First-principles data

We ran r2SCAN+rVV10, without spin-orbit coupling, at 300 K on ScInS₃ in Cmc2₁ and found that its electron density-of-states effective mass is 2.23 mₑ and its hole density-of-states effective mass is 0.96 mₑ.

We ran r2SCAN+U+rVV10 on CuV₄O₁₁ in Cm and found that its ρ is 4.09 g/cc and its decomposition energy (negative if stable) is 31 meV/atom.

We ran r2SCAN on the Be interstitial in HfZr₄N₅ in I4/m and found that its change in total magnetic moment of the cell on adding one Be atom is 0.00 Bohr magnetons.

When Ir₂InB₂ in I4/mmm is calculated with r2SCAN, the heat of formation is -0.2 eV/atom.